{"formula": "gas-phase ion-pair formation e⁻ + MnCp(CO)(PF3) → Mn(CO)(PF3)⁺ + Cp⁻ + e⁻", "xc": "PBE0-D3(BJ)//ωB97X-D3(BJ)", "remark": "not checked against measurements; a ground state's spin is unsure", "thermochemical threshold energy at 0 K [eV]": 8.30}
{"formula": "the gas-phase dissociative ionization e⁻ + MnEt(CO)5 → MnEt(CO)4⁺ + CO + 2 e⁻", "xc": "ωB97M-V//ωB97X-D3(BJ)", "remark": "not checked against measurements; far from the other functionals; the double hybrid and the other functionals disagree", "thermochemical threshold energy at 0 K [eV]": 8.31}
{"formula": "the gas-phase dissociative electron attachment e⁻ + InMe(OtBu) → In(OtBu) + CH3⁻", "xc": "CCSD(T)//ωB97X-D3(BJ)", "remark": "not checked against measurements", "thermochemical threshold energy at 0 K [eV]": 0.55}
{"formula": "the gas-phase dissociative ionization e⁻ + SbH2(NHtBu) → SbH2 + NHtBu⁺ (rearranged) + 2 e⁻", "xc": "PBE0-D3(BJ)//ωB97X-D3(BJ)", "remark": "not checked against measurements", "thermochemical threshold energy at 0 K [eV]": 7.19}
{"formula": "gas-phase ion-pair formation e⁻ + ZrH(vinyl)3 → Zr(vinyl)3⁺ (rearranged) + H⁻ + e⁻", "xc": "ωB97M-V//ωB97X-D3(BJ)", "remark": "not checked against measurements", "thermochemical threshold energy at 0 K [eV]": 7.93}
{"formula": "the gas-phase dissociative electron attachment e⁻ + Co(CO)(NO)(py) → Co(CO)(py)⁻ + NO", "case": "py: pyridine", "xc": "PBE0-D3(BJ)//ωB97X-D3(BJ)", "remark": "not checked against measurements; a ground state's spin is unsure", "thermochemical threshold energy at 0 K [eV]": 1.01}
{"formula": "gas-phase dissociative electron attachment e⁻ + ScCl2(NHtBu) → ScCl(NHtBu) + Cl⁻", "xc": "ωB97M-V//ωB97X-D3(BJ)", "remark": "not checked against measurements", "thermochemical threshold energy at 0 K [eV]": 1.75}
{"formula": "the gas-phase dissociative ionization e⁻ + SbCl2(NEtMe) → SbCl2 + NEtMe⁺ (rearranged) + 2 e⁻", "xc": "B2GP-PLYP-D3(BJ)//ωB97X-D3(BJ)", "remark": "not checked against measurements", "thermochemical threshold energy at 0 K [eV]": 7.60}
{"formula": "gas-phase dissociative electron attachment e⁻ + ZrCl3(hmds) → ZrCl2(hmds) + Cl⁻", "case": "hmds: bis(trimethylsilyl)amido", "xc": "r2SCAN-D4//ωB97X-D3(BJ)", "remark": "not checked against measurements", "thermochemical threshold energy at 0 K [eV]": 1.43}
{"formula": "F-atom loss on electron ionization of gaseous C2F5CH=CH2 (products: CF3CFCHCH2⁺ + F + 2 e⁻)", "case": "parent molecule: 3,3,4,4,4-pentafluoro-1-butene", "xc": "CCSD(T)//ωB97X-D3(BJ)", "thermochemical threshold energy at 0 K [eV]": 12.98}
{"formula": "gas-phase dissociative ionization e⁻ + MgCl(NEtMe) → Mg(NEtMe)⁺ (rearranged) + Cl + 2 e⁻", "xc": "ωB97M-V//ωB97X-D3(BJ)", "remark": "not checked against measurements", "thermochemical threshold energy at 0 K [eV]": 11.49}
{"formula": "gas-phase ion-pair formation e⁻ + SiI(NMe2)2 → Si(NMe2)2⁺ + I⁻ + e⁻", "xc": "CCSD(T)//ωB97X-D3(BJ)", "remark": "not checked against measurements", "thermochemical threshold energy at 0 K [eV]": 5.98}